DFT results

CaNi2Si2 [No. 139] was studied in LDA, where its atomic volume equals 14.5 Å³ per atom.